compound & space group & method & remark & formation energy [eV/atom] \\
\hline
CrTiTaN3 & P-3m1 & DFT (LDA) & doubtful: it includes the strain energy of another functional's geometry & -1.38 \\